First-principles data

crystal; functional; r(B···H) of the scissile bond in the transition structure [angstrom]; magnitude of the TS imaginary frequency with the slab atoms held fixed [cm⁻¹]; q_Bader(ads) at the TS [e]; ZPE correction to the forward barrier [eV]
the reaction BH2OH* → BHOH* + H* on Mo(321); rev-vdW-DF2; 1.68; 436; -0.90; -0.11